Simulation summary

monoclinic Al4In4P3As5 (Cm), Mg atom occupying an In lattice site (MgIn) (site 2 of 4), 1 in 8 by PBEsol → ΔE_sub 0.0 eV
tetragonal ZnPdTi2 (I4/mmm), (100) slab, 3.8 Å film by PBEsol (remark: doubtful: the average over energy may be far from the value at the Fermi level itself, and can even change the other way) → mean density of states in a window of roughly ±0.2 eV centred on EF 1.235 states/eV per atom
monoclinic Pb2As3O6Br (P21/m), Te atom occupying a Br lattice site (TeBr), 1 in 4 by r2SCAN → ΔE_sub 2.6 eV
tetragonal Ga4Zn3Ba (P4/mmm) by HSE06 (remark: doubtful) → mean density of states in a window of roughly ±0.4 eV centred on EF 0.314 states/eV per atom